Simulation summary

crystal	symmetry	system	method	result
ScCuSSe	C2/m	-	SevenNet-l3i5+D3(BJ) (machine-learned potential)	arithmetic mean of the Voigt and Reuss shear moduli 22.98 GPa; polycrystalline Young's modulus (Hill) 61.82 GPa; Hill-averaged Poisson ratio 0.345; longitudinal wave speed cL in a polycrystal 4.479 km s⁻¹; S-wave velocity of the polycrystalline material 2.178 km s⁻¹; Debye temperature from elastic constants 273.9 K
Pb4 S3 Se1	No. 12	-	PET-OMat-S (machine-learned potential)	arithmetic mean of the Voigt and Reuss shear moduli 25.24 GPa; polycrystalline Young's modulus (Hill) 64.67 GPa; Hill-averaged Poisson ratio 0.281; longitudinal wave speed cL in a polycrystal 3.325 km s⁻¹; S-wave velocity of the polycrystalline material 1.835 km s⁻¹; Debye temperature from elastic constants 200.9 K
As1 Ca1 Mg2 P1	No. 156	superlattice with a 1 + 1 repeat	PET-MAD-S 1.6 (machine-learned potential)	arithmetic mean of the Voigt and Reuss shear moduli 42.70 GPa; polycrystalline Young's modulus (Hill) 101.2 GPa; max. Γ phonon freq. (computed cell) 312.6 1/cm; Hill-averaged Poisson ratio 0.185; longitudinal wave speed cL in a polycrystal 6.188 km s⁻¹; S-wave velocity of the polycrystalline material 3.848 km s⁻¹
silver bismuth fluoride Ag5BiF8	No. 12	-	DFT (PBEsol)	arithmetic mean of the Voigt and Reuss shear moduli 5.75 GPa; polycrystalline Young's modulus (Hill) 16.33 GPa; Hill-averaged Poisson ratio 0.421; longitudinal wave speed cL in a polycrystal 2.515 km s⁻¹; S-wave velocity of the polycrystalline material 0.930 km s⁻¹